## SiO2 on Si(001) (model 3), added S atom (bonded to 1 H at 1.34 Å and 1 Si at 2.15 Å with an angle of 92°; 0.5 Å into the amorphous SiO2 from the interface) at a Si dangling bond (backed by three Si, a centre of the Pb family) with added SH (charge 0; 0.3 Å into the amorphous SiO2 from the interface) in a stack
HSE06 results
remark: one small model of the interface
ground-state intrinsic atomic orbital (IAO) charge on the sulfur atom: -0.25 e